Computed values

[DFT (r2SCAN)] Pa2N2Po in I4/mmm (remark: the magnetic order is undecided): net moment = 0.40 μB/atom
[DFT (PBE)] Ni2SbTe2 in P63/mmc: net moment = 0.00 μB/atom
[DFT (r2SCAN)] NaNb3O8 in Pmmn: net moment = 0.00 μB/atom
[DFT (r2SCAN)] WOs3 in P63/mmc: net moment = 0.00 μB/atom
[DFT (r2SCAN)] Cs2RhH5 in P42nm: net moment = 0.00 μB/atom
[r²SCAN+rVV10] Ba(OH)2·H2O in Pm: net moment = 0.00 μB/atom
[DFT (r2SCAN)] Zr2FeAl3 in Pmna: net moment = 0.00 μB/atom
[DFT (PBE)] MgZnSb in Pnma: net moment = 0.00 μB/atom
[DFT (PBE)] Ni2BeH in I-4m2: net moment = 0.00 μB/atom
[DFT (r2SCAN)] Lu3PtAu2In3 in P-62m: net moment = 0.00 μB/atom
[PBE0] CaBeF4 in I41/amd: net moment = 0.00 μB/atom
[DFT (r2SCAN)] Ba2Mg14Zn3 in R-3m: net moment = 0.00 μB/atom